NaCa2AgBr6 in R3 by TASK => electron effective mass 0.74 m_0
CsCaLaCl6 in P312 by DFT (LDA) (remark: doubtful: it relaxed to a cell whose proportions differ from the given one's by over 8%) => electron effective mass 3.47 m_0
LiNaK2S2 in #115 by DFT (LDA) => electron effective mass 0.30 m_0
ordered Mg0.8Zn0.2O in #166 by MS0 => electron effective mass 0.40 m_0
InAlCdS4 in #82 by BLYP => electron effective mass 0.31 m_0
MoCaSr2O6 in #12 by optB86b-vdW => electron effective mass 0.98 m_0
CaBa2SiO5 in #111 by DFT-r2SCAN => electron effective mass 0.43 m_0
K2AgLiTeSe in I212121 by r2SCAN+D4 => electron effective mass 0.21 m_0
In3Ga3SeS2Te3 in P1 by r2SCAN+D3(BJ) => electron effective mass 0.24 m_0
Mg3HgSe4 in P-43m by DFT-PBEsol => electron effective mass 0.13 m_0
NbScO4 in #36 by r2SCAN+rVV10 => electron effective mass 1.55 m_0
OsTaLiGe in #216 by DFT (LDA) => electron effective mass 0.35 m_0
InMgCaNaBr6 in #146 by DFT-HSE06 => electron effective mass 0.75 m_0
GaBNP in #156, -2.4% biaxial strain in the (0001) plane by DFT-PBEsol => electron effective mass 0.24 m_0
Pb3CdSe4 in C2/m by mBJ (remark: doubtful) => electron effective mass 0.24 m_0
Sn2Cs2PSb in #156 by DFT-PBEsol => electron effective mass 0.42 m_0
CdK2GeO4 in #82 by DFT-r2SCAN => electron effective mass 0.41 m_0
Mg4ZnS4Te in I-4 by DFT (LDA) => electron effective mass 0.19 m_0
Y2Se2S in #2 by DFT-PBEsol (remark: doubtful) => electron effective mass 0.37 m_0
Ca4CsAs3 in #123 by SCAN+rVV10 => electron effective mass 0.47 m_0
ScSbSeTe2 in #12 by BEEF-vdW => electron effective mass 0.61 m_0
ZrBaN2 in #122 by DFT-r2SCAN => electron effective mass 0.88 m_0
Na2SnGeBr6 in R3 by DFT-PBEsol (remark: doubtful) => electron effective mass 0.58 m_0
IrCa2H5 in #107 by r2SCAN+rVV10 => electron effective mass 0.59 m_0
Sr3SeTe2 in #164 by DFT-PBEsol => electron effective mass 0.35 m_0
VTaSr3O8 in #160 by DFT-PBEsol (remark: doubtful) => electron effective mass 4.87 m_0
Y4ZnSe7 in #8 by DFT-PBEsol => electron effective mass 0.56 m_0
BiAgTl2Cl6 in #225 by DFT-PBEsol => electron effective mass 0.37 m_0
GaNaH4 in #216 by vdW-DF-cx => electron effective mass 0.45 m_0
GaAlN2 in P3m1, at 3 GPa by GLLB-SC => electron effective mass 0.26 m_0
AgLaCaSeTe2 in #63 by DFT-r2SCAN (remark: doubtful: two programs disagree under PBEsol) => electron effective mass 0.91 m_0
CdLi2SiSe4 in #82 by rev-vdW-DF2 => electron effective mass 0.25 m_0